Computed values

Calculations on CaNi₄Sn (F-43m) with r²SCAN yield a mean Bader charge (Ca) of 1.25 e, a mean Bader charge (Ni) of -0.36 e and a mean Bader charge (Sn) of 0.18 e.
With r²SCAN, we obtain for MoFeRh₁₄ (P4/mmm) a mean Bader charge (Mo) of 1.03 e, a mean Bader charge (Fe) of 0.79 e and a mean Bader charge (Rh) of -0.13 e.
With r2SCAN+rVV10, we obtain for As₂OS₂ (P1) a mean Bader charge (As) of 1.23 e, a mean Bader charge (O) of -1.20 e and a mean Bader charge (S) of -0.63 e.
With r²SCAN, we obtain for Au₄Sn₃Bi (Cmmm) a mean Bader charge (Au) of -0.73 e, a mean Bader charge (Sn) of 0.77 e and a mean Bader charge (Bi) of 0.62 e.
Calculations on C₄H₅DyN₂O₇S (P2₁/c) with r2SCAN+rVV10 yield a mean Bader charge (Dy) of 2.32 e, a mean Bader charge (C) of 0.93 e, a mean Bader charge (O) of -1.37 e, a mean Bader charge (N) of -1.33 e, a mean Bader charge (H) of 0.42 e and a mean Bader charge (S) of 4.09 e.
With r²SCAN, we obtain for Ba₂SrGa₂Sn₂ (Immm) a mean Bader charge (Ba) of 1.16 e, a mean Bader charge (Sr) of 1.39 e, a mean Bader charge (Ga) of -0.60 e and a mean Bader charge (Sn) of -1.26 e.
With r²SCAN, we obtain for Sr₂SnGe (Amm2) a mean Bader charge (Sr) of 1.32 e, a mean Bader charge (Sn) of -1.23 e and a mean Bader charge (Ge) of -1.42 e.
Calculations on Sc₂RuSi₂ (C2/m) with r²SCAN yield a mean Bader charge (Sc) of 1.56 e, a mean Bader charge (Ru) of -1.50 e and a mean Bader charge (Si) of -0.80 e.
Calculations on Sr₂BN₂F (Pnma) with r²SCAN yield a mean Bader charge (Sr) of 1.60 e, a mean Bader charge (B) of 2.07 e, a mean Bader charge (N) of -2.20 e and a mean Bader charge (F) of -0.87 e.
Calculations on YRh2Pd3 (Cmmm) with r²SCAN yield a mean Bader charge (Y) of 1.89 e, a mean Bader charge (Rh) of -0.31 e and a mean Bader charge (Pd) of -0.42 e.
With r²SCAN, we obtain for Mg₂TiAl₅ (I4/mmm) a mean Bader charge (Mg) of 1.48 e, a mean Bader charge (Ti) of 0.92 e and a mean Bader charge (Al) of -0.78 e.
Calculations on UIBr₂ (Cmcm) with r2SCAN+rVV10 yield a mean Bader charge (U) of 1.95 e, a mean Bader charge (I) of -0.58 e and a mean Bader charge (Br) of -0.68 e.
Calculations on Ca2CuAu (Amm2) with r²SCAN yield a mean Bader charge (Ca) of 1.35 e, a mean Bader charge (Cu) of -1.04 e and a mean Bader charge (Au) of -1.67 e.
Calculations on cadmium(II) oxide (Pm-3n) with r²SCAN yield a mean Bader charge (Cd) of 1.21 e and a mean Bader charge (O) of -1.21 e.
With r2SCAN+rVV10, we obtain for C5H9Al3FN2O12P3 (P-1) a mean Bader charge (N) of -1.33 e, a mean Bader charge (H) of 0.12 e, a mean Bader charge (Al) of 2.61 e, a mean Bader charge (C) of 0.50 e, a mean Bader charge (P) of 3.92 e and a mean Bader charge (O) of -1.63 e.
With r²SCAN, we obtain for Hf8C3N4 (C2/m) a mean Bader charge (Hf) of 1.84 e, a mean Bader charge (C) of -2.26 e and a mean Bader charge (N) of -1.97 e.